With r2SCAN+rVV10, we obtain for monoclinic Rb(NH3)2Se (C2/c, monoclinic) a distance of closest approach between atoms of different layers of 2.16 angstrom.
Calculations on monoclinic ZrVS4 (C2/m, monoclinic) with r2SCAN+rVV10 yield a distance of closest approach between atoms of different layers of 3.46 angstrom.
With r2SCAN+rVV10, we obtain for monoclinic UHf2S6 (C2/m, monoclinic) a distance of closest approach between atoms of different layers of 3.60 angstrom.
With r2SCAN+rVV10, we obtain for rhombohedral Mn3TeS8 (R-3m, rhombohedral) a distance of closest approach between atoms of different layers of 3.53 angstrom.